Calculated properties

Task: estimate the transition-state theory on r²SCAN+rVV10 result for tetrakis(dimethylamido)hafnium adsorbed on a full inhibitor layer of butylamine (bound by BuNH2 → C4H10N* + ½ H2; 6.1 per nm²), less one molecule per cell, on bare Cu(111) (1.48 nm² cell, gas at 10 Pa) (remark: not checked against measurements; with estimated vibrations).
Answer: log10 of the equilibrium fractional coverage by the intact molecule, ignoring reactions (250 °C) -9.9

Q: What does RPBE//rev-vdW-DF2 give for Nb(CH3O)3(a) → Nb(CH3O)2(a) + CH3O(a) at the Si-terminated NbSi2(10-12) surface (remark: this method puts whole depositions too far uphill)?
A: The reaction energy (each species adsorbed separately) is -0.59 eV.

Q: What does harmonic transition-state theory on rev-vdW-DF2 give for the Mo(C2H5)Cl3* + H* → MoCl3* + C2H6* step on the (110) surface of Mo (remark: this method missed its lab check on barriers; further bonds break past the saddle)?
A: The log10 of the backward rate constant in s⁻¹ (300 °C, per site at unit coverages) is 12.3.

Q: What does transition-state theory on rev-vdW-DF2//r²SCAN+rVV10 give for trichloro(cyclopentadienyl)hafnium adsorbed on β-Si3N4(0001) surface with OH and NH densities of 6.0 and 6.0 nm⁻², respectively (cell footprint 1.50 nm², gas pressure set to 10 Pa) (remark: not checked against measurements; includes a surface proton's move; the slab has a lower form)?
A: The log10 of the equilibrium fractional coverage by the intact molecule, ignoring reactions (250 °C) is -6.2.